First-principles data

With LDA, we obtain for Hg₃S₂Se (#71) an enthalpy of formation of -0.14 eV atom⁻¹. Calculations on MnCu8 (I4/mmm) with MACE-MPA-0 (machine-learned potential) (remark: not the ground state) yield an enthalpy of formation of 0.03 eV atom⁻¹.